Within RPBE, an isolated Ru adatom on Cu(100) covered with 0.25 ML of Cl (remark: the same calculation in r2SCAN+rVV10 missed its lab check on metal adatoms; the added element's arrangement is assumed) is found to have an adsorption energy from the free atom (negative if bound) of -3.720 eV.